* Pt4SSe4Te3 (space group Pm), sheet, 2 layers: r2SCAN+D3(BJ) (remark: doubtful) work function 4.48 eV
* Ti₃TaNb (space group C2/m, no. 12), (110) facet, thickness t = 9.6 Å: DFT-PBEsol calculated band gap 0.00 eV
* In6TeSe3S4 (space group P1): DFT-r2SCAN mean distance from Te to its 4 nearest neighbours 2.922 Å
* YAu, (100)-oriented film, thickness ≈ 11 Å, Pd substituted for the outermost Au: DFT-PBEsol work function 3.49 eV
* MgAg₅Ga₆ (space group C2/m, no. 12), (010) facet, thickness t = 4.4 Å: DFT-HSE06 (remark: doubtful: it includes the strain energy of another functional's geometry) surface energy 0.82 J/m2
* NbMoSe₂Te₂ (space group P-6m2, no. 187), Ta_Nb, site fraction 1/4: r2SCAN+rVV10 lattice constant a 3.503 Å, lattice constant c 13.50 Å, change in volume per atom 0.200 %
* CoNi₄Cu (space group P4/mmm, no. 123): DFT-HSE06 (remark: doubtful: it includes the strain energy of another functional's geometry) energy of formation 0.03 eV/atom
* CaMgAu₂, (10-10)-oriented film, about 9 Å thick, orientation given in the ordered crystal's axes, with copper in place of the outermost gold: HSEsol work function 3.10 eV
* Mg₂PdSn₂ (space group I4₁/amd, no. 141), (001) facet, thickness t = 9.8 Å: r2SCAN+D3(BJ)-ATM (remark: doubtful) density of states within about 0.2 eV of the Fermi level 0.409 states/eV per atom
* copper aluminate spinel: DFT-r2SCAN density of states within about 0.4 eV of the Fermi level 0.425 states/eV per atom, spin polarisation near the Fermi level -96.51 %, largest spin moment on one atom 0.666 μB
* TaW₃Mo₄ (space group Pmmm, no. 47), Re_Mo (next to 8 W), site fraction 1/16: rev-vdW-DF2 (remark: doubtful: it includes the strain energy of another functional's geometry) substitution energy -0.05 eV
* NbMo₂ (space group I4/mmm, no. 139), (110) facet, thickness t = 13.4 Å: DFT-r2SCAN mean distance to the nearest neighbour 2.689 Å, distance between the film's outermost nuclei 11.29 Å, shortest distance between two atoms 2.626 Å
* Pd₂Ni₂Zn₃ (space group R-3m, no. 166): HSEsol calculated band gap 0.00 eV
* Sn3Se4, Bi substituting for Sn (site 1 of 2) in a sheet, 1 in 12: DFT (LDA) (remark: doubtful: the cells may differ in a second way, such as a distortion that only some of them made, so their differences needn't come from the stated change) work function 5.39 eV
* Mg₃Se₂Te (space group Cc, no. 9), P_Se (site 1 of 2), site fraction 1/16: DFT-r2SCAN net spin moment of the cell 1 μB, largest spin moment on one atom 0.448 μB
* MgInBr₃ (space group Pnma, no. 62), Te_Br (1-fold site), 4.17% Te-doped: DFT-r2SCAN lattice constant a 9.707 Å, lattice constant b 3.915 Å, lattice constant c 15.56 Å, mean distance from the doped site to its nearest neighbour 2.910 Å, change in volume per atom 0.778 %
* Sc₆BiSe₃ (space group P2₁/m, no. 11): HSE12s density of states within about 0.4 eV of the Fermi level 0.536 states/eV per atom
* AuCuInSn₃ (space group P3m1, no. 156), Bi_Sn (site 4 of 6), site fraction 1/18: DFT-HSE06 density of states within about 0.4 eV of the Fermi level 0.334 states/eV per atom
* TiMnGaC (space group P-6m2, no. 187), neutral Vac_Ti, 32-site supercell: HSE12 density of states within about 0.4 eV of the Fermi level 0.309 states/eV per atom, spin polarisation near the Fermi level 17.62 %, net spin moment of the cell 22.48 μB, largest spin moment on one atom 3.271 μB
* ScPt₃Al₂ (space group P6₃/mmc, no. 194), (10-10) facet, thickness t = 11.1 Å: r2SCAN+SOC (remark: doubtful: it includes the strain energy of another functional's geometry) surface energy 2.04 J/m2
* MgPb2S2Se (space group I4/mmm), Sb substituting for Se, 1 in 5: optPBE-vdW (remark: doubtful: the moment doesn't fit the electron count, so bands are partly filled on this k-mesh) net spin moment of the cell 0.704 μB, largest spin moment on one atom 0.145 μB
* BaAuSbSe₃ (space group P2₁/m, no. 11): DFT-HSE06 density of states within about 0.4 eV of the Fermi level 0.084 states/eV per atom
* CsTaP₂O₈ (space group C2/m, no. 12): HSE06+BSE binding energy of the lowest direct exciton 1.274 eV, energy of the lowest bright exciton 4.176 eV, refractive index at 589 nm with excitons 1.800
* K₄PdP₂S₈ (space group P-1, no. 2), O_S (site 4 of 4), site fraction 1/16: DFT-r2SCAN lattice constant a 6.405 Å, lattice constant b 6.845 Å, lattice constant c 9.061 Å, mean distance from the doped site to its 2 nearest neighbours 1.849 Å, change in volume per atom -1.147 %